Computed values

formula; space group; functional; result
B1 Cl1 Cu1 H4 O4; P4/n; r²SCAN+U; "Neel temperature 12 K; mean field temperature 23 K; Curie Weiss temperature -24 K; magnon bandwidth 12 meV; fastest magnon speed 7.6 km/s; slowest magnon speed 1.2 km/s"
Ca2 Cl1 F1 O1; C2/m; r²SCAN; "field gradient Vzz (O) 1.85 ×10²¹ V/m²; field gradient's asymmetry (O) 0.79; quadrupole coupling size (O) 1.15 MHz; highest NQR line (O) 0.314 MHz; field gradient Vzz (Cl) -1.51 ×10²¹ V/m²; field gradient's asymmetry (Cl) 0.25"